Crystal; System; Functional; Remark; Average Bader charge, before surface modification, on surface Mo atoms that receive 1 added N [e]; Mean Bader charge of surface Mo bonded to 1 added N, after modification [e]; Initial mean bond distance to back-bonded Mo neighbours, intact bonds, for surface Mo that takes up 1 added N [Å]; d_bb(Mo–Mo), mean over intact back bonds, after modification, surface Mo bonded to 1 added N [Å]
N-adsorbed Mo(211) (θ = 16.5 N/nm², initially adsorbate-free surface); 0.97 nm² supercell; r2SCAN+rVV10; "a rebuilt layer, which a real surface needn't reach; its electronic state is in doubt; r2SCAN+rVV10's magnetism here may be an artefact"; 0.05; 0.26; 2.714; 2.786